crystal; space group; system; method; remark; result
Hf₂Ti₂CrN₄; #8; -; SevenNet-l3i5 (machine-learned potential); -; bulk modulus K 198 GPa
Ga₇P₄As₃; #8; neutral As_Ga (site 7 of 7), 42-atom cell; MVS; doubtful; calculated maximum gap around the Fermi energy 0.691 eV
AgGeSiP3; Cm; -; HSE; doubtful; calculated direct band gap 0.402 eV
MnWO4; Cmcm; neutral W vacancy, 36-atom cell; HSE; "not the ground state; doubtful"; "mean outward displacement of first-shell atoms from the defect site 0.365 Å; maximum atomic displacement in the host lattice 1.236 Å"
AgSnMnTe₃; #11; (001) slab, 9.3 Å film; HSE; doubtful: it includes the strain energy of another functional's geometry; surface energy 0.02 J/m^2
HfNbTi₃C₅; #107; (110) slab, 6.6 Å film; HSE12s; -; electron work function 3.89 eV
Zr4CuC2N; R-3m; (11-20) surface, 4.9 Å film; HISS; -; electron work function 2.99 eV
Mn3Rh2Pt; P-3m1; -; PET-OMat-S (machine-learned potential); -; bulk modulus K 152 GPa
Pb₂Sn₄S₃Se₃; #10; -; PET-OMat-S (machine-learned potential); -; frequency of the lowest Γ-point optical mode (negative values denote imaginary frequencies) -38.80 1/cm
BaZnCr₂O₈; #148; neutral V_Ba, 48-atom cell, from the pure elements; SCAN+rVV10; doubtful: it includes the strain energy of another functional's geometry; formation energy E_f 11.92 eV
Sc₂IrPd₃Si₄; #115; neutral V_Si (site 2 of 3), 40-atom cell; GGA-PBEsol; -; DOS within ~0.4 eV of EF 0.459 states/eV per atom
Zr5N2; P-1; -; HSE; -; DOS within ~0.4 eV of EF 0.462 states/eV per atom